Computed values

compound; symmetry; functional; remark; mixing enthalpy with respect to P6̄2m PdNiP and P6̄2m CrNiP [meV atom⁻¹]
CrPd₂Ni₃P₃; Amm2, No. 38; PBEsol+SOC; doubtful: it includes the strain energy of another functional's geometry; -26.19